## gas-phase dissociative ionization e⁻ + AlBr3(SMe2) → AlBr3⁺ + Me2S + 2 e⁻
r2SCAN-D4//ωB97X-D3(BJ) results
remark: not checked against measurements
thermochemical threshold energy at 0 K: 11.51 eV